Calculated properties

crystal & symmetry & functional & modulus of rigidity [GPa] & E-modulus [GPa] \\
\hline
BaHgSe$_{2}$ & Pmc2$_{1}$ & r²SCAN+rVV10 & 17 & 45 \\